Computed values

crystal & space group & case & functional & 50% thermal conductivity accumulation frequency [cm^-1] & 90% thermal conductivity accumulation frequency [cm^-1] \\
\hline
MgZn$_{2}$O$_{3}$ & Cc, monoclinic & for T = 600 K & r²SCAN & 69 & 129 \\